Calculated properties

Atomic site-swapping disorder in cobalt disilicide (CoSi2) (Fm-3m, no. 225) (LRO parameter S = 0.89 (S = 1 ordered, S = 0 random), ferromagnetic starting moments, static lattice, direction-averaged, two-current model with spin channels in parallel) was studied in r²SCAN + Kubo-Greenwood on PBEsol geometries (remark: not checked against measurements; spin mixing could raise it; this functional tends to overestimate metals' moments), where its residual resistivity ρ0 equals 76.5 uOhm cm.
Within ωB97M-V/C-PCM//B3LYP-D4, the aqueous-phase F⁻ attack that cleaves the Si–N bond of the SiN_x model cluster Si(NH2)3-NH2 (associative pathway, 4 additional explicit waters, etchant concentration 1 mol/L) (remark: this method missed its lab check) is found to have a ΔG of the reactant complex vs. separated reactants (25 °C) of 33.5 kJ mol⁻¹, a relative Gibbs energy of TS1 (Si-F formation, 25 °C, separated reactants taken as zero) of 61.3 kJ mol⁻¹, a relative Gibbs energy of intermediate 1 (adduct, 25 °C, separated reactants = 0) of 50.8 kJ mol⁻¹, a TS2 free energy referenced to the free reactants (H-transfer step, T = 25 °C) of 57.4 kJ mol⁻¹, a Gibbs energy ΔG of the 2nd intermediate (addition complex) relative to the infinitely separated reactants at 25 °C of 37.6 kJ mol⁻¹ and a free energy of adduct intermediate IM3 with respect to the isolated reactants at 25 °C of 38.3 kJ mol⁻¹.
Within r²SCAN+rVV10, a shorted capacitor of wurtzite GaN (0001) between V(110) electrodes (8 cation planes thick, bcc V strained to fit the film, single domain, at the interface that the polarization points away from) (remark: not checked against measurements; an interface reacted) is found to have a distance between the film's outermost cation plane and the first electrode plane of 2.29 Å, a vertical buckling in the electrode's terminating layer at the interface of 0.51 Å, a net Bader charge on the half of the electrode adjacent to the interface of 12.87 e/nm², an average Bader charge of the film's outermost N atoms of -1.63 e and a maximum height of the film's N atoms above its outermost cation plane of 3.35 Å.
Within r²SCAN-D4//ωB97X-D3(BJ), the exchange reaction TaH3Br2(g) + SiH4(g) → TaH4Br(g) + SiH3Br(g) (remark: not checked against measurements) is found to have a ΔrH(298 K) of 127.8 kJ mol⁻¹.